Simulation summary

clean W(110) surface, surface W atom (bonded to 10 W, and to O of the adsorbate; 0.1 Å above the adsorbate-free surface's top heavy atom) beside intact adsorbed iPrOH, coverage 0.88 per nm²
functional: r²SCAN ΔSCF on r²SCAN+rVV10 geometries
remark: its lab check passed, but had no case like this
BE(W 4f7/2) relative to the Fermi edge with single-line experimental calibration: 31.46 eV
ΔBE(W 4f7/2) vs. the substrate peak: 0.07 eV
initial-state term of ΔEB(W 4f7/2) relative to the substrate line: 0.21 eV
final-state (screening) contribution to the W 4f7/2 binding energy shift from the substrate line: -0.14 eV